Computed values

Ba4SrCaN2Bi2 [Cmmm] by B1WC (remark: doubtful: it includes the strain energy of another functional's geometry) => energy of mixing from Ba2SrNBi and Ba2CaNBi in the P4/mmm structure -1.448 meV/atom